A surface Ti atom (bonded to 4 O, and to N of the adsorbate; 0.9 Å below the adsorbate-free surface's top heavy atom) beside the adsorbed product of the step Hf(NMe2)3* → Hf(NMe2)2* + NMe2* (earlier: Hf(NMe2)4 dissociates at its bond to NMe2) on bare anatase TiO2(101) (coverage 0.86 per nm²) was studied in r2SCAN ΔSCF on r2SCAN+rVV10 geometries (remark: its lab check passed, but had no case like this; its calibration, in a metal, may not carry over; the product may have lower forms; less sure, as electrons probably drifted into a level that the hole pulls down; less sure for a transition metal in a compound), where its core-level Ti 2p3/2 binding energy (from the vacuum level of the adsorbate-free surface, calibrated to one measured line) equals 462.55 eV.

thermal Ru ALD on Ru(0001) using Ru(C₆H₆)(chd) followed by N₂H₄ (doses: 10 Pa for 2 s then 100 Pa for 10 s, with 5 s purges, chd: 1,3-cyclohexadiene) was studied in a mean-field microkinetic model on rev-vdW-DF2 (worse than guessing on published processes) (remark: this model missed its lab check; the model has no sink for the precursor's carbon, so any that stays limits growth; unlimited, CVD-like growth from an endless supply of gas, with solid C favoured; not yet steady), where its net Ru growth per cycle (100 °C) equals 3.7 atoms/nm².

a 5-atom Zn cluster on bare cubic TaN(100), distorted (lowest heaped or upright form) was studied in DFT-PBEsol (remark: a soft, vacancy-free slab, unlike the real crystal), where its shortest Zn-Zn distance within the cluster equals 2.48 Å, its shortest distance to a surface Ta atom equals 2.74 Å, its net Bader charge on the cluster equals -0.31 e, its net Hirshfeld spin moment on the cluster equals 0.0 μB and its adhesion energy against the free cluster frozen in this shape (positive if bound) equals 3.96 eV.

A surface O atom (bonded to H and 2 La; 0.1 Å above the adsorbate-free surface's top heavy atom) beside the adsorbed product of the step O-Zr(NEtMe)3* + H2O → O-Zr(NEtMe)2(OH)* + HNEtMe (earlier: Zr(NEtMe)4 binds at O-H and loses NEtMe as HNEtMe) on hydroxylated hexagonal La₂O₃(0001) surface at a coverage of 10.0 OH nm⁻² (coverage = 0.83/nm2) was studied in r2SCAN on r2SCAN+rVV10 geometries (remark: one of several forms of this termination; the surface is metastable, as it has a lower form; the product may have lower forms), where its Bader charge of O (ground state) equals -1.36 e.

InMe3 adsorbed on bare amorphous HfO2 (coverage 0.84 per nm², reacted: split into InC2H6 (on O) and CH3 (on Hf), 1 In-C bond opened) was studied in r2SCAN+rVV10 (remark: not checked against measurements; one small patch, and a learned potential made the glass; other products may be lower), where its reactive adsorption energy from the gas (negative if exothermic) equals -2.18 eV.

The reaction Si-H* + AlMeCl2 → Si-AlCl2* + CH4 (ligand exchange on a hydrogen-ended surface) on H-terminated Si(100)-(2×1) with one H per dimer atom (calculated in a cell of 1.18 square nanometers) was studied in HSE06-D3(BJ)//r2SCAN+rVV10 (remark: not checked against measurements), where its activation barrier (from the adsorbed state) equals 1.34 eV, its transition-state energy (relative to the separated reactants) equals 0.54 eV, its reverse barrier (from the adsorbed products) equals 1.54 eV and its overall barrier (largest rise from any state to a later one, desorption included) equals 1.34 eV.

Ni(CH₂CHCH₂)₂(ad) → Ni(CH₂CHCH₂)(CH₂CHCH)(ad) + H(ad) on Al/Ni-terminated NiAl(110) precovered with 12.8 × 10¹⁴ Al atoms/cm² (0.94 nm² of surface per periodic cell) was studied in harmonic transition-state theory on rev-vdW-DF2 (remark: this method missed its lab check on clean surfaces' barriers; the surface itself rearranges; may be too fast, as any rise to the separated fragments isn't counted), where its log10 of the forward rate constant in s⁻¹ (200 °C) equals 4.5, its log10 of the forward rate constant in s⁻¹ (300 °C) equals 5.9, its log10 of the forward rate constant in s⁻¹ (400 °C) equals 7.0 and its log10 of the reaction probability per collision from the gas (300 °C) equals 0.0.

Within rev-vdW-DF2, a bilayer of α-In2Se3-type Al2Te3 (fourfold side down) in AbBcA CaAbC stacking (bottom-up stacking notation, uppercase anions) (remark: not checked against measurements; rough, as the gap is nearly or fully closed) is found to have a valence band maximum relative to the vacuum above of -5.706 eV and a conduction band minimum relative to the vacuum above of -5.688 eV.

Within r2SCAN ΔSCF on r2SCAN+rVV10 geometries, a C atom (in a molecule with no bond to the surface; bonded to 3 H and N; one of 6 alike) of intact adsorbed ZrCp(NMe2)3 on α-cristobalite SiO₂ (101) with a trimethylsiloxy grafting density of 2.4 nm⁻² and a surface OH density of 2.4 nm⁻² (coverage = 0.61/nm2) (remark: not checked against measurements; one of several forms of this termination) is found to have a core-level C 1s binding-energy shift (relative to C bonded to 3 H and N in gaseous ZrCp(NMe2)3) of -0.84 eV, an initial-state part of the C 1s shift (relative to C bonded to 3 H and N in gaseous ZrCp(NMe2)3) of -0.28 eV and a final-state (screening) part of the C 1s shift (relative to C bonded to 3 H and N in gaseous ZrCp(NMe2)3) of -0.56 eV.

A substitutional Hf impurity in face-centered cubic Co was studied in RPBE, where its local moment on the solute equals -0.4 μB and its change in the total moment from the defect equals -4.5 μB.

Within r2SCAN+rVV10, the etch step *GaBr + HBr(g) → *GaBr-Br + H (on 1 As), where Br is shared with Ga (HBr splitting its H-Br bond; once the site has reacted with 1 HBr) on bare In0.5Ga0.5As(110) (1.46 nm² cell) (remark: its k-points omit Γ, so the gap may be too wide; the alloy is an ordered stand-in; the molecule first splits at other atoms; the saddle covers only a later part of the step) is found to have a calculated gap of the thin slab with its surface states (at the transition state) of 1.62 eV.

Substitutional Fe on the Si site in 3C-SiC [F4̄3m] (overall spin moment 3 μB when the defect charge is +1, 4 μB when it is 0) was studied in DFT-HSE06 (remark: from an extrapolated curve; such barriers missed their lab check, and real ones can be far lower), where its classical capture barrier from the configuration-coordinate curves (electron capture at charge +1) equals 1.51 eV and its classical capture barrier from the configuration-coordinate curves (hole capture at charge 0) equals 0.08 eV.

Within G0W0@ωB97X-D3(BJ)//ωB97X-D3(BJ), gaseous Te(tBu)Cl (name: (tert-butyl)chlorotellurium) is found to have a binding energy of occupied level 1 (counted from the highest, with levels of like energy grouped) of 8.0 eV.

interstitial Ag in H-free amorphous SiOC at 9% C (E_F at midgap) was studied in PBEsol on r2SCAN geometries (remark: not checked against measurements; the glass is a bond-switching model), where its most stable charge state equals 1 e.

Within rev-vdW-DF2, vanadium on Mo's site in free-standing monolayer MoSi2N4 is found to have a most stable charge with Fermi level in mid gap of -1 e.

Within r2SCAN+rVV10, the reaction SiH(NMe2)3 → SiH(NMe2)2* + NMe2* (dissociative adsorption) on bare Ge(100), with buckled dimers (p(2×2)) (1.28 nm² cell) is found to have a Si-Ge distance at the transition state (a bond that the reaction forms) of 2.46 Å, a N-Ge distance at the transition state (a bond that the reaction forms) of 1.95 Å, a Si-N distance at the transition state (a bond that the reaction breaks) of 2.42 Å and a lower bound on the transition state's imaginary frequency of 107 cm-1.

Within r2SCAN on HSE06 geometries, a substitutional B impurity neighboring a substitutional S impurity in cubic diamond (C) (charge 0, spin 1/2, about Cs symmetry, nucleus: C with 3 C at 1.51 to 1.54 Å and 1 S at 1.76 Å, 1.76 Å from the atom with the most spin) is found to have a net spin on the atom (in its Voronoi cell) of 0.064 electrons.

Within r2SCAN+rVV10, Fe6 adsorbed on single-layer 1T-PtSe₂ (no chemical reaction with the support) (remark: this method missed its lab check; a larger cell may hold a lower, longer shape; rests on an intact structure that is metastable against reacting with the surface; the flat form may be barely stable, or a saddle; the flat form isn't level) is found to have an energy of the heaped or upright form less the flat-lying form of -0.19 eV.

Within PBEsol on HSE06 geometries, Pt on Hf's site in HfZrO4 [Pc] (polar orthorhombic phase, Hf and Zr in alternate (001) planes, charge -3, spin 1/2, about C1 symmetry, nucleus: O with 2 Zr at 2.05 to 2.19 Å and 1 Hf at 2.15 Å, 2.64 Å from the atom with the most spin) (remark: this charge is never the stable one; the sign means little, as η is near 1) is found to have a quadrupole coupling eQVzz/h of ¹⁷O of -1.28 MHz.

the reaction Cu(hfac)(cod)* → Cu(cyclo[CH2CH2CHCHCH2CHCHCH])(hfac)* + H* on Al-terminated θ-CuAl2(001) precovered with 15.9 Al per nm² (1.83 nm² cell, cod: 1,5-cyclooctadiene, hfac: hexafluoroacetylacetonate) was studied in harmonic transition-state theory on RPBE//rev-vdW-DF2 (remark: the surface itself rearranges; may be too fast, as any rise to the separated fragments isn't counted), where its log10 of the forward rate constant in s⁻¹ (200 °C) equals -4.3, its log10 of the forward rate constant in s⁻¹ (300 °C) equals -1.3 and its log10 of the forward rate constant in s⁻¹ (400 °C) equals 0.9.

the reaction SiHCl₃* → SiHCl₂* + Cl* on Ni/Si-terminated NiSi(111) with 1.9 dmap (1-dimethylamino-2-propoxide) per nm² preadsorbed (1.54 nm² cell, dmap: 1-dimethylamino-2-propoxide) was studied in RPBE//rev-vdW-DF2 (remark: the layer has a lower arrangement that the search missed; the saddle is mainly another motion than the bond's breaking), where its reverse activation barrier from the separately adsorbed products equals 2.35 eV.

Within LC-ωPBE-D3(BJ)/SMD//B3LYP-D4, F⁻-assisted aqueous H₂O₂ oxidation of Si-H in the Si(SiH₃)₂(OH)-H model cluster of silicon (3 additional explicit waters, 1 M preassociated etchant, alternative (not the lowest) path, multistep oxidation) (remark: this method missed its lab check) is found to have a Gibbs energy barrier at 25 °C (largest rise from the reactants or any minimum reached first) of 125.5 kJ/mol.

a 5-atom Mg cluster on bare TaC(100) (lowest form found, unreacted with the surface) was studied in DFT-PBEsol (remark: the same calculation in r2SCAN+rVV10 missed its lab check; a larger cell may hold a lower, longer shape), where its binding energy per atom against isolated adatoms (positive if bound) equals 0.56 eV, its energy to detach one atom as an isolated adatom equals 0.53 eV, its energy per atom relative to the bulk metal equals -0.06 eV, its binding energy per atom against free atoms (positive if bound) equals 1.78 eV and its energy to split into adsorbed clusters of 3 and 2 atoms equals 0.79 eV.

Within r2SCAN-D4/SMD//B3LYP-D4, the aqueous-phase reaction SiF₃-Si(SiH₃)₂GeH₃ + H2O (Si–Si cleavage, SiGe cluster model) (3 additional explicit water molecules, pure water, associative mechanism) (remark: this method missed its lab check) is found to have a Gibbs energy of the reactant complex relative to the separated reactants (25 °C) of 23.2 kJ/mol, a Gibbs energy of the first transition state relative to the separated reactants (Si-O forms and H transfer, 25 °C) of 50.1 kJ/mol, a Gibbs energy of the intermediate relative to the separated reactants (adduct, 25 °C) of 2.8 kJ/mol, a Gibbs energy of the second transition state relative to the separated reactants (Si-Si breaks and 2 H transfers, 25 °C) of 66.0 kJ/mol and a Gibbs energy of the product complex relative to the separated reactants (25 °C) of -77.8 kJ/mol.

The mean line of the regular O atoms 3 to 5.5 Å from the metal in the amorphous HfO2 in a stack of TiN(111)/a-HfO₂/TiN(111) stack with 5.2 extra O atoms per nm² was studied in LAK ΔSCF on r2SCAN geometries (remark: one small model of the interface; the stack has a lower, rebuilt form; the oxide's binding energies are probably too high), where its core-level O 1s binding energy (from the Fermi level, calibrated to one measured line) equals 531.87 eV.

Within binary-encounter-Bethe (BEB) theory on G0W0 levels//ωB97X-D3(BJ), gaseous InMe(AsH3) (name: (arsine)(methyl)indium) (remark: this method missed its lab check) is found to have a peak total electron-impact ionization cross section of 14.1 Å².

Si diffusion by exchange with a vacancy in AlRu [Pm3̄m] (Si_Ru + V_Ru start, lowest-energy pair with Si on the Al site, rich limits from the elemental phases or spontaneous vacancy formation, competing phases ignored) was studied in DFT-r2SCAN (remark: this method missed its lab check; diffusion in real samples may be far faster), where its activation energy of diffusion with equilibrium vacancies (Ru-rich) equals 2.83 eV and its activation energy of diffusion with equilibrium vacancies (Al-rich) equals 1.41 eV.

A top Hf atom (originally bonded to 6 F) carrying 4 C2H5 (the surface has 4 F fewer) on HfF₄(1̄11) (simulation cell with a 1.78 nm² cross-section parallel to the surface) was studied in r2SCAN+rVV10, where its Bader charge of the Hf atom equals 2.37 e, its total Bader charge of the ligands equals -1.95 e, its outward displacement of the Hf atom equals 0.45 Å, its length of the Hf atom's shortest bond to the surface equals 2.28 Å and its number of the Hf atom's remaining bonds to the surface equals 3.

a single Pb adatom on bare InP(110) was studied in transition-state theory on PBEsol with r2SCAN+rVV10's prefactor (remark: the same calculation in r2SCAN+rVV10 missed its lab check on barriers), where its rate per path of hopping in the easiest direction (25 °C) equals 17000 s⁻¹, its rate per path of hopping in the easiest direction (100 °C) equals 660000 s⁻¹, its rate per path of hopping in the easiest direction (250 °C) equals 4.4e+07 s⁻¹ and its rate per path of hopping in the easiest direction (400 °C) equals 4.4e+08 s⁻¹.

Within DFT-r2SCAN, an O atom (bonded to 4 In; 3.70 Å from the defect) at an O vacancy (charge +2; the missing O was bonded to 3 In and 1 Ga; nearest metals In at 2.4 Å, In at 2.4 Å, Ga at 2.5 Å, In at 2.6 Å and Ga at 3.1 Å) in non-crystalline In-Ga oxide of metal composition In:Ga = 1:1 (remark: such values missed their lab check; a learned potential made the glass; includes a lasting rearrangement of the glass) is found to have a quadrupole coupling C_Q of ¹⁷O of -0.93 MHz and a field-gradient asymmetry η of 0.85.

gaseous NbCl4(NEtMe) (name: tetrachloro(ethylmethylamido)niobium) was studied in binary-encounter-Bethe (BEB) theory on Hartree-Fock orbitals with an ωB97M-V threshold (remark: not checked against measurements), where its peak total electron-impact ionization cross section equals 25.3 Å² and its electron energy at the peak of the ionization cross section equals 74 eV.

a free-standing (110) film of 6 cation layers cut from rutile (P42/mnm) TiO2 (2×1 cell, bare, doped with 2 Ga for Ti and 1 O vacancy per 38 Å² cell, dopants in the second cation layer) was studied in r2SCAN+rVV10 (remark: this method missed its lab check), where its segregation energy from the film's middle (negative if favorable) equals 0.045 eV per Ga.